Simulation summary

Fe2Co3Ga (P-3m1) | r²SCAN | log moment slope with log volume: 0.34 | hydrostatic bulk modulus: 207 GPa
Sc₅Sn₂As (I4/mcm, no. 140) | r²SCAN | log moment slope with log volume: 0.99 | hydrostatic bulk modulus: 72.1 GPa
Ba5Zn (C2/m) | r²SCAN | log moment slope with log volume: 0.35 | hydrostatic bulk modulus: 10.1 GPa
A-site-ordered perovskite CeCu₃Fe₄O₁₂ | r²SCAN+U | log moment slope with log volume: 0.17 | hydrostatic bulk modulus: 211 GPa
PrCo₂Ge₂ (I4/mmm, no. 139) | r²SCAN (remark: 4f moments left out) | log moment slope with log volume: 2.35 | hydrostatic bulk modulus: 110 GPa
TiZn₂ (Fd3̄m, no. 227) | r²SCAN | log moment slope with log volume: 0.60 | hydrostatic bulk modulus: 118 GPa
LaY₂Ni (Pnma, no. 62) | r²SCAN | log moment slope with log volume: 0.60 | hydrostatic bulk modulus: 45.6 GPa
DyFeO₃ orthoferrite | r²SCAN+U (remark: 4f moments left out) | log moment slope with log volume: 0.12 | hydrostatic bulk modulus: 197 GPa